We ran PET-OMat-S (machine-learned potential) on CrNiP (No. 62) (remark: not the ground state) and found that its formation energy per atom is -0.52 eV atom⁻¹.

When Ga₂IrLaPd (No. 129) is calculated with HSE06 (remark: doubtful: it includes the strain energy of another functional's geometry), the formation energy per atom is -0.90 eV atom⁻¹.

When Cu₄Hf₂Ni₃ (No. 12) is calculated with r²SCAN, the formation energy per atom is -0.32 eV atom⁻¹.

We ran LDA on Nb3Ti5C8 (R3m) (remark: doubtful: it includes the strain energy of another functional's geometry) and found that its formation energy per atom is -0.86 eV atom⁻¹.

When LiCd2GaSe4 (I-42m) is calculated with LDA (remark: doubtful: it includes the strain energy of another functional's geometry), the formation energy per atom is -0.70 eV atom⁻¹.

When GaMgSr (No. 62) is calculated with LDA (remark: doubtful: it includes the strain energy of another functional's geometry), the formation energy per atom is -0.33 eV atom⁻¹.

We ran HSE06+D3(BJ) on BiSb₅Se₆Te₃ (No. 8) (remark: doubtful: it includes the strain energy of another functional's geometry) and found that its formation energy per atom is -0.20 eV atom⁻¹.

We ran r²SCAN on Co₄Mo₄Rh₇Ru (No. 42) (remark: doubtful: it includes the strain energy of another functional's geometry) and found that its formation energy per atom is -0.02 eV atom⁻¹.

We ran GGA-PBEsol on ordered Cd₀.₂₅Mg₀.₅Hg₀.₂₅S₀.₇₅Se₀.₂₅ (No. 38) and found that its formation energy per atom is -0.86 eV atom⁻¹.

We ran GGA-PBEsol on ordered RbTl₂Ta₀.₅Nb₀.₅Se₄ (No. 111) and found that its formation energy per atom is -0.71 eV atom⁻¹.

When AuPdSn₈ (No. 13) is calculated with r²SCAN, the formation energy per atom is -0.06 eV atom⁻¹.

We ran WC on HfMg₂O₄ (No. 12) and found that its formation energy per atom is -3.09 eV atom⁻¹.

When CaGe2P2 (R-3m) is calculated with LDA, the formation energy per atom is -0.50 eV atom⁻¹.

When MgSc5Cu4Ni2 (Cm) is calculated with r2SCAN+rVV10 (remark: doubtful: it includes the strain energy of another functional's geometry), the formation energy per atom is -0.30 eV atom⁻¹.

When Al₂Ru₃TaTi₄ (No. 99) is calculated with BEEF-vdW (remark: doubtful: it includes the strain energy of another functional's geometry), the formation energy per atom is -0.47 eV atom⁻¹.

We ran SevenNet-0 (machine-learned potential) on As₄LaPd₄Sr₃ (No. 12) and found that its formation energy per atom is -1.06 eV atom⁻¹.

We ran r²SCAN on BMg₂Pd₆ (No. 225) and found that its formation energy per atom is -0.61 eV atom⁻¹.

We ran OFR2 on Ca₂Ir₃Rh (No. 166) and found that its formation energy per atom is -0.46 eV atom⁻¹.

When Al₂AsIn₄P₃Sb₂ (No. 146) is calculated with PET-OMAD-S (machine-learned potential), the formation energy per atom is -0.17 eV atom⁻¹.

When Zr3TaSe8 (C2/m) is calculated with rVV10, the formation energy per atom is -1.15 eV atom⁻¹.

We ran HSE06 on Ni₆Pd₂SbSn₃ (No. 25) and found that its formation energy per atom is -0.18 eV atom⁻¹.

When a sheet of Hf3S4Se2 (P31m) (1 layer) is calculated with rev-vdW-DF2 (remark: doubtful: it includes the strain energy of another functional's geometry), the formation energy per atom is -1.59 eV atom⁻¹.

When CuNi₂Sn₄ (No. 166) is calculated with r²SCAN, the formation energy per atom is -0.12 eV atom⁻¹.

When OPbSnSr₂ (No. 123) is calculated with optPBE-vdW, the formation energy per atom is -1.30 eV atom⁻¹.

When RhTa₅ (No. 123) is calculated with HSE06 (remark: doubtful: it includes the strain energy of another functional's geometry), the formation energy per atom is -0.25 eV atom⁻¹.

When P₂TiW (No. 164) is calculated with SevenNet-l3i5 (machine-learned potential), the formation energy per atom is -0.83 eV atom⁻¹.

When a 2D slab of HfSeTe (No. 6) (1 layer) is calculated with MS-B86bl (remark: doubtful: it includes the strain energy of another functional's geometry), the formation energy per atom is -1.08 eV atom⁻¹.

When Hf3Nb3B4 (Amm2) is calculated with r²SCAN, the formation energy per atom is -0.61 eV atom⁻¹.

When In₂LaPd₈ (No. 2) is calculated with N12 (remark: doubtful: it includes the strain energy of another functional's geometry), the formation energy per atom is -0.56 eV atom⁻¹.

We ran LDA on ordered BiSbSTe₁.₅Se₀.₅ (No. 8) (remark: doubtful: it includes the strain energy of another functional's geometry) and found that its formation energy per atom is -0.21 eV atom⁻¹.

When V2Mo2C3 (C2/m) is calculated with mBEEF (remark: doubtful: it includes the strain energy of another functional's geometry), the formation energy per atom is -0.30 eV atom⁻¹.

We ran r2SCAN+rVV10 on SiTe₃Y (No. 162) (remark: doubtful: it includes the strain energy of another functional's geometry) and found that its formation energy per atom is -0.91 eV atom⁻¹.